DFT results

compound & symmetry & case & method & remark & DOS within ~0.4 eV of E$_F$ [states/eV per atom] \\
\hline
BaPdCuSi & R3m & point defect Ag$_{Cu}$, with 25% silver & r2SCAN & - & 0.445 \\
CuGe & P6$_3$/mmc & - & PBEsol & - & 0.325 \\
RuRh2Co2Al5 & Cm & Ge substituting for Al (next to 6 Al, 3 Co, 4 Rh and 1 Ru), 1 in 15 & PBEsol & doubtful: it relaxed to a cell whose proportions differ from the given one's by over 8% & 0.286 \\
Ru$_{15}$Rh & Amm2 & - & r2SCAN & - & 0.797 \\